Calculated properties

r2SCAN+rVV10 predicts that spinel Lu2MnSe4 has an elastic constant (C11) of 83.1 GPa, an elastic constant (C12) of 52.7 GPa and an elastic constant (C44) of 28.9 GPa. hybrid DFT (HSE06) predicts that MnTiV2O6 (manganese titanium vanadium oxide) (space group P1) has a computed band gap of 2.3 eV. DFT (r2SCAN) gives the Zr-Co-Ir-Ga compound ZrCoIrGa (space group F-43m) a states at the Fermi level per eV per atom of its element (Zr 4d) of 0.30, a states at the Fermi level per eV per atom of its element (Co 3d) of 0.26, a states at the Fermi level per eV per atom of its element (Ir 5d) of 0.25, a states at the Fermi level per eV per atom of its element (Ga 4s) of 0.022 and a states at the Fermi level per eV per atom of its element (Ga 4p) of 0.22. DFT (r2SCAN) predicts that the Ti-Nb-Rh compound Ti2NbRh3 (space group P4/mmm) has a formation energy of -0.7 eV per atom. hybrid DFT (HSE06) gives CsOs(PO4)2 (space group P-3) a computed band gap of 2.3 eV. DFT (r2SCAN) gives Pd8PtSb2 (palladium platinum antimonide) (space group C2/m) a nearest neighbours (Pd–Sb) of 2.62 Å and a nearest neighbours (Pd–Pt) of 2.73 Å. r2SCAN+rVV10 gives Ba3SiS5 (space group Pnma) a mean Bader charge (Ba) of 1.50 e, a mean Bader charge (Si) of 2.73 e and a mean Bader charge (S) of -1.44 e. r2SCAN+rVV10 gives bismuth pentafluoride (space group C2/c) a bulk over shear modulus of 1.58, a longitudinal sound speed of 2.66 km/s, a transverse sound speed of 1.56 km/s, a mean sound speed of 1.73 km/s, a Debye temperature of 212 K and a minimum lattice thermal conductivity of 0.55 W/(m K).